| formula | case | method | remark | result |
|---|---|---|---|---|
| polar Pca2₁ ZrO₂ containing Be on 3.12% of cation sites together with compensating O-site vacancies on 1.56% of O sites | (111) film at +2% biaxial strain, one quasi-random Zr31BeO63 cell, single domain, axis 1 the long one and 3 along the polarization as counted from fluorite | r2SCAN | not checked against measurements; the polar phase is strongly distorted | elastic modulus C11 245 GPa; elastic modulus C22 347 GPa; elastic modulus C33 354 GPa; elastic modulus C23 106 GPa; elastic modulus C13 67 GPa; elastic modulus C12 84 GPa |
| an interstitial O2 molecule in amorphous Ga2O3 | at a site beside a void where it rests at charge 0 as a triplet O2 molecule, with O bonded to no metal, and O bonded to no metal, Fermi level at the conduction band minimum, against O2 gas | r2SCAN | a learned potential made the glass; not checked against measurements, and a related check on crystals missed; without dispersion; one site in one model | formation energy in charge state 0 0.29 eV; formation energy in charge state -1 -0.37 eV; formation energy in charge state -2 -1.10 eV |
| Σ7 (321)[-111] symmetric tilt grain boundary in bcc Mo | pulled along its normal at 0 K with the lateral lattice held, 30-site bicrystal 2.7 Å across at its narrowest with boundaries 13 Å apart, 450 eV cutoff, strain counted from the clean bicrystal's length, tension positive | RPBE | not fully relaxed | normal traction at 15% strain 14.2 GPa |
| clean C54-TiSi₂(001) | Cl atom (bonded to Si; one of 2 alike) of intact adsorbed SiCl4, coverage 0.64 per nm² | r2SCAN ΔSCF on r2SCAN+rVV10 geometries | its lab check passed, but had no case like this; the thin slab distorts; the surface is metastable, as it has a lower form; at best metastable, as a reacted form is lower; a charge-transfer final state, so the main line may lie higher | binding energy of the Cl 2p3/2 photoemission line (zero at the Fermi level, calibrated using one measured line) 201.15 eV |